Calculated properties

Formula  Case  Functional  Remark  ⁶⁹Ga principal hyperfine coupling constant (smallest in magnitude) [MHz]  ⁶⁹Ga A-tensor eigenvalue of intermediate magnitude [MHz]  ⁶⁹Ga principal hyperfine coupling constant (largest in magnitude) [MHz]
β-gallium oxide  vanadium incorporated on the gallium sublattice, charge 0, spin 1, on the Ga site with 6 O at a mean 2.00 Å, about Cs symmetry, nucleus: Ga with 6 O at 1.94 to 2.08 Å, 3.05 Å from the atom with the most spin, mean of 2 alike  HSE06  the isotropic part lacks core polarization  41.4  41.5  44.4